* NiSi (nickel silicide), (100) film, ≈8 Å thick, Si → Al substitution at the outermost Si sites: DFT-LDA electronic density of states near the Fermi level (within about 0.2 eV) 0.538 states/eV per atom
* TiZrC2 (titanium zirconium carbide) [P4/mmm]: DFT (PBE) electronic density of states near the Fermi level (within about 0.2 eV) 0.155 states/eV per atom, ⟨vF⟩ 4.837 10⁵ m/s